monoclinic hafnia in No. 14, Ti-on-Hf substitution, charge -2, spin 1, about C1 symmetry, nucleus: Ti with 7 O at 2.14 to 2.34 Å, part of the defect and with the most spin by PBEsol on HSE06 geometries → Voronoi atomic spin population ρ 1.375 electrons
diamond cubic Si in Fd-3m, Au on Si's site next to interstitial H, charge 0, spin 1, about Cs symmetry, nucleus: Si with 3 Si at 2.33 to 2.35 Å and 1 Au at 2.48 Å, 2.48 Å from the atom with the most spin, mean of 2 alike by r²SCAN on HSE06 geometries (remark: the ground state is unsure) → Voronoi atomic spin population ρ 0.266 electrons
4H-silicon carbide, Mn-on-Si substitution, 4H polytype, charge +1, spin 1, on the hexagonal site of Si, about C3v symmetry, nucleus: C with 3 Si at 1.90 Å and 1 Mn at 1.92 Å, 1.92 Å from the atom with the most spin, mean of 4 alike by r²SCAN on HSE06 geometries (remark: may be spin-contaminated) → Voronoi atomic spin population ρ -0.088 electrons